First-principles data

Y3Mg3Cu2Ag (P-62m) by DFT-r2SCAN => PDOS(EF) of yttrium 4d orbitals per eV per atom of Y 1.41, PDOS(EF) of copper 3d orbitals per eV per atom of Cu 0.097, PDOS(EF) of silver 4d orbitals per eV per atom of Ag 0.038
Zr₃RuCu₂ (P4/mmm, tetragonal) by DFT-r2SCAN => PDOS(EF) of zirconium 4d orbitals per eV per atom of Zr 0.80, PDOS(EF) of ruthenium 4d orbitals per eV per atom of Ru 0.34, PDOS(EF) of copper 3d orbitals per eV per atom of Cu 0.14
TiAgZn₆ (Amm2, orthorhombic) by DFT-r2SCAN => PDOS(EF) of titanium 3d orbitals per eV per atom of Ti 1.54, PDOS(EF) of silver 4d orbitals per eV per atom of Ag 0.049, PDOS(EF) of zinc 3d orbitals per eV per atom of Zn 0.009
Sr₂Pt₃AgAs₄ (P-4m2, tetragonal) by DFT-r2SCAN => PDOS(EF) of strontium 4d orbitals per eV per atom of Sr 0.16, PDOS(EF) of platinum 5d orbitals per eV per atom of Pt 0.26, PDOS(EF) of silver 4d orbitals per eV per atom of Ag 0.072, PDOS(EF) of arsenic 4s orbitals per eV per atom of As 0.038, PDOS(EF) of arsenic 4p orbitals per eV per atom of As 0.29